DFT results

Crystal	Symmetry	System	Method	Remark	Result	lab value
Li5NbO5	C2/m	-	r2SCAN+rVV10	-	magnetic moment 0.00 μB per atom	-
SrMg3Hg	P4/nmm	-	r2SCAN	-	formation energy -0.28 eV per atom	-
vanadyl hydroxide	Amm2	-	r2SCAN+rVV10	-	largest atomic moment 0.70 μB; magnetisation 0.00 T; lead of parallel spins over the best other order -13 meV per magnetic atom	-
RbFeZnAs2	I-4m2	-	HSE06	-	calculated band gap 0.86 eV	-
orthorhombic dicalcium silicide	Pnma	-	r2SCAN	-	volume 27.5 Å³ per atom	-
Y3AsS2	Immm	-	r2SCAN	-	volume 22.3 Å³ per atom	-
CsBi2ClF6	Pnnm	-	HSE06	-	calculated least direct gap 5.68 eV	-
AcNbO3	Imma	-	PBEsol	-	formation energy -2.84 eV per atom	-
TiRuRhIn	F-43m	-	r2SCAN	-	logarithmic mean energy of the phonons that couple in r2SCAN 19.1 meV; product of λ and the phonons' mean square energy in r2SCAN 22 meV²	-
Na2BaUOS4	Immm	-	r2SCAN	-	volume 23.9 Å³ per atom	-
IrSi3As3	Cm	-	r2SCAN+rVV10	-	volume 18.4 Å³ per atom	-
UHf3C4	I4/mmm	-	r2SCAN	-	formation energy -0.85 eV per atom	-
Re2Ga3Ge	P4mm	-	PBE	-	volume 14.8 Å³ per atom	-
LiBiS2	R-3m	-	r2SCAN	-	volume 21.5 Å³ per atom	-
Li6NiZn2Si3	Imm2	wavelength: 555, thickness: 10	PBEsol, for the best-conducting or the mean polarisation	-	energy of the lowest plasmon for the best-conducting or the mean polarisation 1.69 eV	-
Zr5NiBi3	P6_3/mcm	-	PBEsol, Reuss's bound at 300 K	-	Reuss bulk modulus at 300 K by PBEsol 108.4 GPa	-
NbSBr3	C2	-	a switching path (energies and Berry phases in r2SCAN+rVV10)	-	ideal switching field 11.3 MV/cm	-
Ag2GaBSe4	Pc	-	r2SCAN+rVV10	-	lowest optical vibration at Γ 27 cm⁻¹; highest vibration at Γ, with the longitudinal shift 584 cm⁻¹	-
TaSbO4	C2/c	-	r2SCAN+rVV10	-	energy above competing phases 7 meV/atom	-
Ca2Au3Bi	Pmm2	-	r2SCAN	-	calculated band gap 0.00 eV	-
LiMg2In2	C2/m	-	r2SCAN	-	magnetic moment 0.00 μB per atom	-
BaPt2Cd2	I4/mmm	-	r2SCAN	-	resistivity at 300 K of a square wire 8 nm wide in r2SCAN 29.8 μΩ cm	-
rutile CrO2	P42/mnm	-	r2SCAN+rVV10	-	density 4.97 g/cm³; cohesive energy 5.39 eV/atom; states at Fermi level 0.14 per eV per atom	density 4.89 g/cm³ (rutile, X-ray density), cohesive energy 5.16 eV per atom
CsWF7	Pa-3	-	r2SCAN	-	electronic permittivity 2.25; lowest optical vibration at Γ 25 cm⁻¹; highest vibration at Γ, with the longitudinal shift 698 cm⁻¹	-
GeHPO3·H2O	P1	-	DD-r2SCANH with spin-orbit coupling	-	excess of the least direct gap over the band gap by DD-r2SCANH 0.47 eV	-
CeIrSb	P3m1	-	r2SCAN	-	volume 23.2 Å³ per atom	-
Ga2AsSeI	Pmn21	-	r2SCAN	-	density-of-states mass of the electrons 0.18 mₑ; electron mass in the lightest direction 0.14 mₑ; electron mass in the heaviest direction 0.27 mₑ; electrons' distance to the next band at their edge 0.68 eV; density-of-states mass of the holes 1.82 mₑ; hole mass in the lightest direction 0.32 mₑ	-
MoO3-II	P21/m	-	r2SCAN+rVV10	without LO-TO splitting	highest zone-center phonon 1047 cm⁻¹	MoO3 (Pnma): highest zone-centre phonon 996 cm⁻¹ (298 K, b_u Mo-O1 stretch, infrared spectroscopy)
Cs2CuAs	Cmcm	gap: HSE06, wavelength: 589, thickness: 500	r2SCAN with independent particles and HSE06's gap	-	electronic permittivity by independent particles 6.39	-
Ca3Ni2	I4/mmm	-	r2SCAN	-	calculated band gap 0.00 eV	-
Sc4Ni3	I4/mmm	-	r2SCAN	-	density 4.94 g/cm³; energy above competing phases 24 meV/atom; cohesive energy 4.68 eV/atom; states at Fermi level 0.79 per eV per atom	-
Pb2Bi2O4S	C2/m	-	PBE	-	calculated band gap 1.24 eV	-